Calculated properties

NiIr2F9(01-12) surface (space group P321), a half layer of NiF termination above F by r²SCAN -> outer atoms move out from slab middle (Ni) -1.49 Å, outer atoms move out from slab middle (F) -0.21 Å
Ni(Ta0.75Sb0.25)2O6 (space group P4_2/mnm), configurationally random alloy by r²SCAN+U -> mixing energy 5.1 meV/atom, interaction parameter 0.122 eV per shared site, net spin moment 0.00 μB/atom, density 7.94 g/cm³, volume above Vegard's law 0.2 %